First-principles data

HSE06 ΔSCF on r2SCAN+rVV10 geometries predicts that a surface Hf atom (bonded to 4 F and 4 O; 2.2 Å below the adsorbate-free surface's top heavy atom) beside intact adsorbed MeSH on F-terminated m-HfO₂(1̄11) (18.3 F nm⁻²) (coverage 0.76 per nm²) (remark: its lab check passed, but had no case like this; the surface is metastable, as it has a lower form; a bond of the surface opens; less sure for a transition metal in a compound) has a Hf 4f7/2 BE shift from the substrate signal of 1.00 eV.